formula; system; functional; remark; result
clean β-Si3N4(0001) surface; "band of the umbrella of CH3 bonded to C (mixed with the wag of CH2 bonded to C and N; 6 modes per cell) at the reacting site after the step Hf(NEtMe)4 → Hf(NEtMe)3* + NEtMe*, 1.5 nm² supercell"; DFT-PBEsol; "not checked against measurements; the product may have lower forms"; IR intensity per cell with the field normal to the surface 24 km/mol
bare α-quartz SiO2(0001), closed by siloxane bridges; "band of the rock of CH3 bonded to C (mixed with the C-C stretch of CH3 bonded to C; N-C stretch of CH2 bonded to C and N; the 3rd highest in wavenumber of 4 such; 3 modes per cell) at the reacting site after the step Hf(NEtMe)4 → Hf(NEtMe)3* + NEtMe*, 1.4 nm² supercell"; r2SCAN+rVV10; "not checked against measurements; the product may have lower forms"; IR intensity per cell with the field normal to the surface 80 km/mol
otherwise H-covered Ge(001)-2×1, with its top layer of Si; "band of the antisymmetric stretch of H bonded to two Si (one mode per cell) at the reacting site after the step Cl* + H* → HCl(g) (with both atoms from the first of two neighbouring top atoms that aren't dimerised (SiH-Cl and SiH-H); each site atom also has an outer H), 2.6 nm² supercell"; DFT-PBEsol; "not checked against measurements; the product may have lower forms; rough, from few k-points"; IR intensity per cell summed over both in-plane directions 2800 km/mol
otherwise H-passivated (110) surface of Si; band of the antisymmetric C-H stretch of CH3 bonded to Si (2 modes per cell) at the reacting site after the step SiH3CH3(g) → SiH2CH3* + H* (at two bonded surface atoms (bare Si and bare Si)), 1.3 nm² supercell; r2SCAN+rVV10; "not checked against measurements; this method's intensities are noisy on Si and Ge, and weak ones by twofold or more; the product may have lower forms"; IR intensity per cell with the field normal to the surface 2.8 km/mol
AlN(10-10), with one NH2 on each top Al and one H on each top N; band of the antisymmetric N-H stretch of weakly hydrogen-bonded NH2 bonded to Al (4 modes per cell) at the reacting site after the step N-H* + MoO2Cl2 → N-MoO2Cl* + HCl, 0.9 nm² cell; DFT-PBEsol; "not checked against measurements; the product may have lower forms"; IR intensity per cell with the field normal to the surface 9.8 km/mol
hydroxylated α-Al2O3(0001), with 15.3 bridging OH per nm²; band of the O-H stretch of hydrogen-bonded OH bonded to two Al (2 modes per cell) at the reacting site before the step O-H* + HfI4 → O-HfI3* + HI, 1.4 nm² cell; DFT-PBEsol; not checked against measurements; IR intensity per cell with the field normal to the surface 0.6 km/mol
bare Ru(0001) surface; band of the torsion of CH3 bonded to three Ru (one mode per cell) at the reacting site before the step Me* + H* → CH4 (earlier: CH4 dissociates at a bond to H), 1.0 nm² supercell; r2SCAN+rVV10; not checked against measurements; IR intensity per cell with the field normal to the surface 0.0 km/mol
hydroxylated (-111) face of monoclinic-phase ZrO2 with singly coordinated OH at 2.3 nm⁻², bridging OH at 2.3 nm⁻² and molecular H2O at 2.3 nm⁻²; "band of the bend of OH bonded to two Zr (the higher in wavenumber of 2 such; 3 modes per cell), 1.3 nm² supercell"; DFT-PBEsol; not checked against measurements; IR intensity per cell with the field normal to the surface 5.1 km/mol